Formula & Space group & Method & Result \\
\hline
Tl$_{3}$SbBr$_{6}$ & P4$_{2}$/m & r2SCAN+rVV10 shifted to the HSE06 gap & refractive index at 589 nm (E ⊥ c) 2.63; refractive index n in the crystallographic c direction at λ = 589 nm 2.57 \\
K$_{2}$Sc$_{2}$NpSe$_{6}$ & C2/m & r2SCAN+rVV10 shifted to the HSE06 gap & index of refraction at 589 nm for light polarized perpendicular to the ab-plane 2.30; refractive index n$_{b}$ at 589 nm 2.68; refractive index n along [100] at λ = 589 nm 2.69 \\
Li3NdTm2Se6 & C2/m & r2SCAN shifted to the HSE06 gap & index of refraction at 589 nm for light polarized perpendicular to the ab-plane 2.54; refractive index n along [100] at λ = 589 nm 2.69; refractive index n$_{b}$ at 589 nm 2.69 \\
Ce2AcUS8 & Pmmm & r2SCAN shifted to the HSE06 gap & refractive index n along [100] at λ = 589 nm 4.18; refractive index n$_{b}$ at 589 nm 4.12; refractive index n in the crystallographic c direction at λ = 589 nm 4.35 \\
SmTb(PO$_{4}$)$_{2}$ & I$\bar{4}$m2 & r2SCAN shifted to the HSE06 gap & refractive index at 589 nm (E ⊥ c) 1.73; refractive index n in the crystallographic c direction at λ = 589 nm 1.80 \\
C$_{14}$H$_{14}$S$_{2}$ & P2$_{1}$ & r2SCAN+rVV10 shifted to the HSE06 gap & index of refraction at 589 nm along a principal axis tilted 13° from a 1.83; refractive index n$_{b}$ at 589 nm 1.89; refractive index at 16° from [001] at a wavelength of 589 nm 1.92 \\
NaInNpS4 & No. 74 & r2SCAN+rVV10 shifted to the HSE06 gap & refractive index n along [100] at λ = 589 nm 2.35; refractive index n$_{b}$ at 589 nm 2.52; refractive index n in the crystallographic c direction at λ = 589 nm 2.39 \\
C13H18N4O3S & P-1 & r2SCAN+rVV10 shifted to the HSE06 gap & n(589 nm) at 34° from the b axis 1.55; refractive index at 21° from [001] at a wavelength of 589 nm 1.90; index of refraction at 589 nm along a principal axis tilted 25° from a 2.18 \\